Computed values

Formula & System & Method & Remark & Result \\
\hline
Si-substituted rutile TiO₂ (1 Si_Ti per 8-f.u. cell) & C2/m phase, (110) film, biaxial strain of -2% & PBEsol & not checked against measurements; for one orientation of the dopants & lowest Γ-point optical phonon frequency (24-atom cell, no LO-TO splitting) 80 cm-1; maximum optical phonon frequency at Γ (24-atom cell, LO–TO splitting neglected) 854 cm-1 \\
(Sc + Ta)-doped rutile TiO₂ (16-f.u. cell, Ti sites substituted with 1 Sc and 1 Ta) & lowest arrangement found, stress-free, space group Fmm2 & PBEsol & not checked against measurements & lowest Γ-point optical phonon frequency (48-atom cell, no LO-TO splitting) 29 cm-1; maximum optical phonon frequency at Γ (48-atom cell, LO–TO splitting neglected) 828 cm-1 \\
rutile-structured TiO₂ with 2 lanthanum substituted for titanium and 2 interstitially incorporated lithium per 8 formula units & lowest arrangement found, stress-free, space group Ima2 & PBEsol & not checked against measurements & lowest Γ-point optical phonon frequency (26-atom cell, no LO-TO splitting) 46 cm-1; maximum optical phonon frequency at Γ (26-atom cell, LO–TO splitting neglected) 847 cm-1 \\
perovskite CaTiO₃:N,F (1 N_O + 1 F_O per 8 f.u.) & lowest-energy configuration found, zero stress, space group P1 & PBEsol & not checked against measurements & lowest Γ-point optical phonon frequency (40-atom cell, no LO-TO splitting) 90 cm-1; maximum optical phonon frequency at Γ (40-atom cell, LO–TO splitting neglected) 935 cm-1 \\
(Al + Sb)-doped rutile TiO₂ (16-f.u. cell, Ti sites substituted with 1 Al and 1 Sb) & lowest arrangement found, stress-free, space group Fmm2 & PBEsol & not checked against measurements & lowest Γ-point optical phonon frequency (48-atom cell, no LO-TO splitting) 47 cm-1; maximum optical phonon frequency at Γ (48-atom cell, LO–TO splitting neglected) 793 cm-1 \\
perovskite SrTiO3 with 1 Zr for Ti in 4 formula units & (001) film at +3% biaxial strain, space group P1 & PBEsol & not checked against measurements; for one orientation of the dopants & lowest Γ-point optical phonon frequency (20-atom cell, no LO-TO splitting) 42 cm-1; maximum optical phonon frequency at Γ (20-atom cell, LO–TO splitting neglected) 804 cm-1 \\
perovskite SrTiO3 & (110) film at +2% biaxial strain, space group Cc & PBEsol & not checked against measurements & lowest Γ-point optical phonon frequency (20-atom cell, no LO-TO splitting) 32 cm-1; maximum optical phonon frequency at Γ (20-atom cell, LO–TO splitting neglected) 801 cm-1 \\
Sr-doped anatase TiO₂ with 2 Sr substituting for Ti and 2 oxygen vacancies per 8 formula units & lowest-energy configuration found, relaxed to zero stress, space group P1̄ & PBEsol & not checked against measurements; the anatase cell is probably only metastable; the anatase cell is partly reconstructed & lowest Γ-point optical phonon frequency (22-atom cell, no LO-TO splitting) 43 cm-1; maximum optical phonon frequency at Γ (22-atom cell, LO–TO splitting neglected) 911 cm-1 \\